Simulation summary

According to r2SCAN+rVV10 shifted to the HSE06 gap, CsLaTeCl2 [Cmcm, orthorhombic] has a theoretical blueshift of the absorption onset from the bandgap of 0.02 eV, an E_onset (direct absorption, α = 10/μm) of 3.61 eV, an α at 589 nm (direct transitions only) of 5.2 per μm and a maximum theoretical PV efficiency for a 0.5-micrometer-thick absorber (direct absorption only) of 24.7 %.
According to r2SCAN+rVV10 shifted to the HSE06 gap, Na3ErBi2Se6 [C2/m, monoclinic] (remark: 4f levels left out) has a theoretical blueshift of the absorption onset from the bandgap of 0.53 eV, an E_onset (direct absorption, α = 10/μm) of 2.96 eV, an α at 589 nm (direct transitions only) of 0.00 per μm and a maximum theoretical PV efficiency for a 0.5-micrometer-thick absorber (direct absorption only) of 5.7 %.
According to r2SCAN+U shifted to the HSE06 gap, Na3Mn2SbO6 [C2/m, monoclinic] has a theoretical blueshift of the absorption onset from the bandgap of 1.16 eV, an E_onset (direct absorption, α = 10/μm) of 5.42 eV, an α at 589 nm (direct transitions only) of 0.00 per μm and a maximum theoretical PV efficiency for a 0.5-micrometer-thick absorber (direct absorption only) of 1.6 %.
At the r2SCAN shifted to the HSE06 gap level, MgCd2P2 [P-3m1, trigonal] shows a theoretical blueshift of the absorption onset from the bandgap of 0.29 eV, an E_onset (direct absorption, α = 10/μm) of 2.09 eV, an α at 589 nm (direct transitions only) of 11 per μm and a maximum theoretical PV efficiency for a 0.5-micrometer-thick absorber (direct absorption only) of 22.4 %.
At the r2SCAN+rVV10 shifted to the HSE06 gap level, Rb2PH [Pnma, orthorhombic] shows a theoretical blueshift of the absorption onset from the bandgap of 0.29 eV, an E_onset (direct absorption, α = 10/μm) of 2.79 eV, an α at 589 nm (direct transitions only) of 0.20 per μm and a maximum theoretical PV efficiency for a 0.5-micrometer-thick absorber (direct absorption only) of 16.4 %.
According to r2SCAN+U shifted to the HSE06 gap, La2NiOsO6 [R-3] has a theoretical blueshift of the absorption onset from the bandgap of 0.22 eV, an E_onset (direct absorption, α = 10/μm) of 1.99 eV, an α at 589 nm (direct transitions only) of 25 per μm and a maximum theoretical PV efficiency for a 0.5-micrometer-thick absorber (direct absorption only) of 11.6 %.
At the r2SCAN+U shifted to the HSE06 gap level, KHg2CoO4 [I222, orthorhombic] shows a theoretical blueshift of the absorption onset from the bandgap of 0.26 eV, an E_onset (direct absorption, α = 10/μm) of 3.17 eV, an α at 589 nm (direct transitions only) of 0.00 per μm and a maximum theoretical PV efficiency for a 0.5-micrometer-thick absorber (direct absorption only) of 10.9 %.
At the r2SCAN shifted to the HSE06 gap level, MgHgSnS4 [Imma] shows a theoretical blueshift of the absorption onset from the bandgap of 0.11 eV, an E_onset (direct absorption, α = 10/μm) of 2.92 eV, an α at 589 nm (direct transitions only) of 5.5 per μm and a maximum theoretical PV efficiency for a 0.5-micrometer-thick absorber (direct absorption only) of 29.9 %.